Simulation summary

compound & system & method & remark & only stable charge state within the gap of amorphous In$_{2}$O$_{3}$ [e] \\
\hline
near-interfacial H_i defect in an a-HfO$_{2}$/a-In$_{2}$O$_{3}$ stack & 3.0 Å inside a-HfO$_{2}$ from interface 2, coordinated by 1 O (q = +1) or 3 Hf (q = -1) & DFT (r2SCAN) & one site in one model; shallow levels aren't counted & 1 \\